Calculated properties

[r²SCAN] (110) Ti2RaO5 surface (C2): surface energy = 0.8 J/m²
[r2SCAN+rVV10] (10-14) NdNa3Br6 surface (R-3): surface energy = 0.2 J/m²
[r²SCAN] (111) thortveitite-type indium germanate surface: surface energy = 1.1 J/m²
[r²SCAN] Na5GaGe2 (P21/m), (110) surface: surface energy = 0.4 J/m²
[r²SCAN] (101) Pt4Ni5 surface (I4/mmm): surface energy = 2.1 J/m²
[r2SCAN+rVV10] (221) CdPbAg2Te3S surface (Cm): surface energy = 0.4 J/m²
[r²SCAN] (10-12) Nb5Si3B surface (P6_3/mcm): surface energy = 2.4 J/m²
[r²SCAN] (001) Sn8PdNi7 surface (P-1), treated as non-magnetic: surface energy = 1.3 J/m²
[r²SCAN] (10-1) Mg6Se5S surface (C2/m): surface energy = 0.4 J/m²
[r²SCAN] (101) Zr5Si3 surface (I4/mcm): surface energy = 1.8 J/m²
[r2SCAN+rVV10] (102) SnIn4Sb2Se surface (I-42m): surface energy = 0.5 J/m²
[r²SCAN] (331) C15 Ni2Gd surface: surface energy = 1.5 J/m²